Task: estimate the GGA-PBEsol result for Cs₄K₂SbP (P-6m2) (ε = +2% along [0001], all other strain components zero).
Answer: E_strain 1.111 meV atom⁻¹ and uniaxial tensile stress (negative in compression) 0.403 GPa

Task: estimate the GGA-PBEsol result for TiNiZn₅ (P4/mmm) (+1.6% (001) biaxial strain) (remark: doubtful).
Answer: E_strain 1.522 meV atom⁻¹

Task: estimate the SOGGA result for SrGaSiH (P3m1) (+2.4% (10-10) biaxial strain).
Answer: E_strain 7.052 meV atom⁻¹ and half-trace of the in-plane stress tensor (compression negative) 2.594 GPa

Task: estimate the PET-OMat-S (machine-learned potential) result for Fe4Co2SiGe (P-4m2) (+2.25% shear strain between [001] and [100]).
Answer: E_strain 2.350 meV atom⁻¹ and shear stress σs 2.944 GPa

Task: estimate the CHGNet 0.3.0 (machine-learned potential) result for Mg₅PdIn₂ (I4/mmm) (ε_biax = +1% in the (001) plane, all other strains zero).
Answer: E_strain 1.243 meV atom⁻¹ and half-trace of the in-plane stress tensor (compression negative) 0.974 GPa

Task: estimate the GGA-PBEsol result for Hg₂MgSTe₂ (I-4m2) (+1% (110) biaxial strain).
Answer: E_strain 0.689 meV atom⁻¹ and half-trace of the in-plane stress tensor (compression negative) 0.362 GPa

Q: What does MACE-MPA-0 (machine-learned potential) give for RuAl₃ (P6₃/mmc) (+2% (11-20) biaxial strain)?
A: The E_strain is 9.179 meV atom⁻¹ and the half-trace of the in-plane stress tensor (compression negative) is 4.566 GPa.

Q: What does GGA-PBEsol give for MnFe₃Co₃Pt (P4mm) (ε_biax = -3% in the (001) plane, all other strains zero) (remark: not the ground state)?
A: The E_strain is 29.87 meV atom⁻¹ and the half-trace of the in-plane stress tensor (compression negative) is -14.48 GPa.

Task: estimate the PET-OMat-S (machine-learned potential) result for rhombohedral double perovskite Ba₂BiTaO₆ (uniaxial strain ∥ [11-20]: -2.4%) (remark: doubtful: the cells may differ in a second way, such as a distortion that only some of them made, so their differences needn't come from the stated change).
Answer: E_strain 0.597 meV atom⁻¹ and uniaxial tensile stress (negative in compression) -1.758 GPa

Q: What does PET-OMat-S (machine-learned potential) give for Zr₃Pt₂Si₄ (C2/m) (+1.5% (010) biaxial strain)?
A: The E_strain is 4.276 meV atom⁻¹ and the half-trace of the in-plane stress tensor (compression negative) is 2.654 GPa.

Q: What does r²SCAN give for CoIn₃ (P4₂/mnm) (uniaxial strain ∥ [110]: +0.75%)?
A: The E_strain is 0.405 meV atom⁻¹ and the uniaxial tensile stress (negative in compression) is 0.874 GPa.

Q: What does EAM (force field) give for Ti₂WMoCo₈ (P3m1) (shear strain of +3.6% between the [0001] and [1-100] directions)?
A: The E_strain is 2.641 meV atom⁻¹ and the shear stress σs is 1.804 GPa.

Q: What does MEAM (force field) give for C (C2/m) (+1% uniaxial strain along [100]) (remark: doubtful: it relaxed to a cell whose proportions differ from the given one's by over 8%)?
A: The E_strain is 0.466 meV atom⁻¹ and the uniaxial tensile stress (negative in compression) is 3.459 GPa.

Task: estimate the PET-MAD-S 1.6 (machine-learned potential) result for ordered Cd₀.₄Hg₀.₆S (R3m) (uniaxial strain ∥ [1-100]: -2.4%).
Answer: E_strain 1.660 meV atom⁻¹ and uniaxial tensile stress (negative in compression) -0.828 GPa

Q: What does PET-OMat-S (machine-learned potential) give for Ta₆Al₇ (R-3m) (uniaxial strain ∥ [11-20]: -1%)?
A: The E_strain is 1.220 meV atom⁻¹ and the uniaxial tensile stress (negative in compression) is -2.445 GPa.

Task: estimate the rev-vdW-DF2 result for ScSiSe₃ (R-3) (+1.5% (0001) biaxial strain).
Answer: E_strain 3.678 meV atom⁻¹ and half-trace of the in-plane stress tensor (compression negative) 1.670 GPa

Q: What does GFN1-xTB (tight binding) give for Sn4SiGe3 (R3m) (+1.5% uniaxial strain along [0001], other dimensions held)?
A: The E_strain is 1.765 meV atom⁻¹ and the uniaxial tensile stress (negative in compression) is 1.462 GPa.

Task: estimate the MACE-MPA-0 (machine-learned potential) result for KNa₂YCl₆ (R3) (ε_biax = +3% in the (0001) plane, all other strains zero).
Answer: E_strain 6.092 meV atom⁻¹ and half-trace of the in-plane stress tensor (compression negative) 1.012 GPa

Task: estimate the PET-OMAD-S (machine-learned potential) result for Ta2W9Mo (P-3m1) (-1.6% biaxial strain in the (11-20) plane).
Answer: E_strain 11.12 meV atom⁻¹ and half-trace of the in-plane stress tensor (compression negative) -7.231 GPa

Task: estimate the PET-OMat-S (machine-learned potential) result for Ti₃Mo₅ (P4/mmm) (-1.2% (110) biaxial strain).
Answer: E_strain 2.626 meV atom⁻¹ and half-trace of the in-plane stress tensor (compression negative) -2.219 GPa

Task: estimate the PET-OMat-S (machine-learned potential) result for ScBN₂ (C2/m) (uniaxial strain ∥ [100]: +1%).
Answer: E_strain 0.989 meV atom⁻¹ and uniaxial tensile stress (negative in compression) 3.374 GPa

Q: What does PET-MAD-S 1.6 (machine-learned potential) give for B₂PAs (I-42d) (uniaxial strain ∥ [001]: +1.6%)?
A: The E_strain is 2.539 meV atom⁻¹ and the uniaxial tensile stress (negative in compression) is 4.094 GPa.

Q: What does MACE-MPA-0 (machine-learned potential) give for YUO₄ (P4/mmm) (+2.4% (001) biaxial strain)?
A: The E_strain is 20.45 meV atom⁻¹ and the half-trace of the in-plane stress tensor (compression negative) is 10.24 GPa.

Q: What does GGA-PBEsol give for SrTa₂O₆ (P-31m) (+1.2% (10-10) biaxial strain)?
A: The E_strain is 1.707 meV atom⁻¹ and the half-trace of the in-plane stress tensor (compression negative) is 1.821 GPa.